Calculated properties

Calculations on Cu2GeO3 (P-1) with r²SCAN yield an enthalpy of formation of -1.04 eV/atom.

With r²SCAN, we obtain for TiSc₂B₄O (R3̄m, No. 166) an enthalpy of formation of -1.57 eV/atom.

With r²SCAN, we obtain for the (101) surface of Zr4TiSnO12 (P21) a surface energy of 1.28 J/m2.

Calculations on Ca4YAsS4 (Immm) (carriers: holes) with HSE06 yield a HSE06 hole effective mass along the lightest direction of 0.26 m_e, a HSE06-calculated hole mass m_h along the highest-mass direction of 5.36 m_e, an assured m*_DOS,h (HSE06) of 0.80 m_e, a HSE06 hole complexity factor of 1.8, an assured valence-band Fermi surface complexity factor N_v*K* from HSE06 of 1.8 and a smallest HSE06-calculated vertical energy distance from the hole band to the next band near the VB edge of 0.68 eV.

With r²SCAN, we obtain for LiMnAg (P4/nmm) an enthalpy of formation of -0.04 eV/atom.

With r²SCAN, we obtain for MoZr₄Ge₃ (P3̄1m, No. 162) an enthalpy of formation of -0.79 eV/atom.

Calculations on Ti6Sn7O26 (P21) with r²SCAN yield a K_0 of 187 GPa.

With r2SCAN+U, we obtain for Cu3O4 (P21/c) a computed lowest direct bandgap of 0.31 eV.

With r²SCAN, we obtain for ScFeBi₂O₆ (P2₁, No. 4) an enthalpy of formation of -1.99 eV/atom.

Calculations on BaBi2Si3O9(TeO3) (P213) with HSE06 yield a computed E_g (with SOC) of 4.40 eV.

With r2SCAN+rVV10, we obtain for a BiMg₂CsSe(010) slab (Cmcm, No. 63) (remark: may be polar) a surface energy of 0.70 J/m2.

With HSE06, we obtain for alpha-tellurium(IV) oxide an enthalpy of formation of -0.93 eV/atom. In experiments on TeO2 (P41212), the formation enthalpy is -77.75 kcal/mol (298 K).